Calculations on ZrInGeTe (space group P4/nmm) with DFT-r2SCAN yield a bulk modulus K of 61 GPa.
Calculations on MnCoP8 (space group C2, #5) with r2SCAN+rVV10 yield a bulk modulus K of 145 GPa.
Calculations on NaGaH4 (space group I-42m, #121) with DFT-r2SCAN yield a bulk modulus K of 16 GPa.
Calculations on GdLuOsPt (space group F-43m, #216) with DFT-r2SCAN yield a bulk modulus K of 136 GPa.
With DFT-r2SCAN, we obtain for Cu2S (space group C2/c) a bulk modulus K of 55 GPa.
Calculations on Nd2Zn6Ge3 (space group P-62m) with DFT-PBE yield a bulk modulus K of 76 GPa.
Calculations on ordered Ta0.5Nb0.5CoB2 (space group Pmc21, #26) with DFT-r2SCAN yield a bulk modulus K of 305 GPa.
With DFT-r2SCAN, we obtain for Hf2Ru2Rh4B (space group I4/mmm, #139) a bulk modulus K of 252 GPa.
With r2SCAN+rVV10, we obtain for LaRhTe (space group F-43m) a bulk modulus K of 97 GPa.
With DFT-r2SCAN, we obtain for ScTe (space group P63/mmc, #194) (nonmagnetic calculation) a bulk modulus K of 69 GPa.
Calculations on V12S7 (space group P-6, #174) with DFT-PBE yield a bulk modulus K of 190 GPa.
Calculations on KBaZn2P2 (space group P63/mmc, #194) (nonmagnetic calculation) with DFT-r2SCAN yield a bulk modulus K of 47 GPa.
With DFT-PBE, we obtain for ZrO2 (space group P21/m, #11) a bulk modulus K of 146 GPa. Measurements on ZrO2 (ZrO2 type, 7-coordinated, P21/c) find a bulk modulus of 210 GPa.
With DFT-r2SCAN, we obtain for CaLa3Co3C3 (space group Amm2, #38) a bulk modulus K of 72 GPa.
With DFT-PBE, we obtain for Ta13Sn3 (space group Fm-3, #202) a bulk modulus K of 179 GPa.
Calculations on LiAlO2 (space group Pmmn, #59) with DFT-r2SCAN yield a bulk modulus K of 159 GPa.
Calculations on Th2ReOs3 (space group Cmcm, #63) with DFT-r2SCAN yield a bulk modulus K of 215 GPa.
With DFT-PBE, we obtain for TbTaB4 (space group P6/mmm, #191) a bulk modulus K of 227 GPa.
With r2SCAN+rVV10, we obtain for B3O4Cl (space group P21, #4) (nonmagnetic calculation) a bulk modulus K of 29 GPa.
With DFT-r2SCAN, we obtain for SrLu2Al2O7 (space group I4/mmm, #139) a bulk modulus K of 194 GPa.
With r2SCAN+rVV10, we obtain for KLaO2 (space group P63/mmc, #194) a bulk modulus K of 73 GPa.
With DFT-r2SCAN, we obtain for KIr2As2 (space group I4/mmm, #139) a bulk modulus K of 62 GPa.
Calculations on BaHgSe2 (space group Cmc21) with r2SCAN+rVV10 yield a bulk modulus K of 29 GPa.
Calculations on CsGaTe2 (space group C2/c, #15) with r2SCAN+rVV10 yield a bulk modulus K of 14 GPa.